First-principles data

Task: estimate the r²SCAN result for Fe4NiP (C2/m).
Answer: ΔE_f -0.12 eV per atom

Task: estimate the PBE result for half-Heusler BiNiY.
Answer: ΔE_f -0.69 eV per atom